BaTe3O7 [P21/c] | r²SCAN | average on-site IFC (Ba): 60 N/m | average on-site IFC (Te): 435 N/m | average on-site IFC (O): 195 N/m
L12 HfIr3 | r²SCAN | F_vib including zero-point energy at 50 K: 25 meV/atom | F_vib including zero-point energy at 100 K: 22 meV/atom | F_vib including zero-point energy at 200 K: 1 meV/atom | F_vib including zero-point energy at 298 K: -32 meV/atom | F_vib including zero-point energy at 600 K: -174 meV/atom | F_vib including zero-point energy at 1000 K: -423 meV/atom
Sr2CaP4 [Fdd2] | r²SCAN+rVV10 and r²SCAN | maximum TSM electromechanical coupling k²: 0.3 % | largest effective transverse piezoelectric coefficient of a clamped film: 0.13 C m⁻² | energy harvesting figure of merit in the optimum orientation: 0.12 GPa
Ba4CoRe2O12 [R-3m], temp. 300 K | r²SCAN+U | median mean free path (MFP) of heat-conducting phonons: 18 nm | v_median of heat-carrying phonons: 2.3 km s⁻¹ | median lifetime of the phonons responsible for heat conduction: 7.3 ps